First-principles data

According to HSE, a Si vacancy near the interface of SiO2 on Si(001) (model 3) (4.8 Å into the Si from interface 2, at a site bonded to 4 Si) (remark: one site in one model; a nearby site is lower; a lower state of another sort isn't counted; not converged with the cell's size; this method missed its lab check) has an energy level above the valence band of silicon for a vertical change of charge state from +1 to 0 of 0.28 eV, an energy gained by relaxing the defect in charge state 0 from the geometry of charge state +1 of 0.26 eV and a ΔQ (+1/0) of 5.9 amu^½ Å.